First-principles data

SrSiO3 (Pm-3m)
functional: r2SCAN
shear modulus: 164 GPa
Young's modulus: 397 GPa